Computed values

Sc4N2Se3 in C2/m, #12 by HISS => calculated largest E_g near the Fermi energy 2.689 eV, calculated gap between the highest occupied and lowest unoccupied levels 2.689 eV
hexagonal GaYO3 in P63cm, #185, point defect Mn_Ga, 1 out of 6 by DD-r2SCANH => calculated largest E_g near the Fermi energy 4.707 eV, calculated gap between the highest occupied and lowest unoccupied levels 4.707 eV, net spin magnetisation per cell 4 μ_B, largest local magnetic moment (spin contribution) 3.486 μ_B